First-principles data

Cl substituting for Si at the coincidence interface of tetragonal WSi2(110) with Si-terminated 3C-SiC(111), 1 solute per 0.71 nm², 4:9 surface unit cell match, twist angle 0.2°, SiC strain -1.7% and -2.5% by r2SCAN meta-GGA (remark: not checked against measurements; an idealized interface, with no sites tried inside the SiC) => free-surface segregation energy from a substitutional site in bulk WSi2 (negative if bound), solute on the WSi2 fracture surface -5.54 eV
B substituting for Si at the coincidence interface of tetragonal WSi2(110) with N-terminated TiN(111), 1 solute per 0.71 nm², 4:9 surface unit cell match, twist angle 0.2°, TiN strain 1.2% and 0.4% by r2SCAN meta-GGA (remark: not checked against measurements; an idealized interface, with no sites tried inside the TiN) => free-surface segregation energy from a substitutional site in bulk WSi2 (negative if bound), solute on the WSi2 fracture surface -1.23 eV
W substituting for Si at the tetragonal WSi2(110)/Ta-terminated WC-type TaN(0001) coincidence interface, antisite coverage of 1 per 0.71 nm², lattice matching 4:9 (surface cells), θ = 0.2°, ε(TaN) = 3.1%, 2.3% by r2SCAN meta-GGA (remark: not checked against measurements; an idealized interface, with no sites tried inside the TaN; the host has moments that may be an artifact; the conductor would break within itself first) => surface segregation energy of an antisite defect in bulk WSi2 to the WSi2 fracture surface, negative if bound -3.51 eV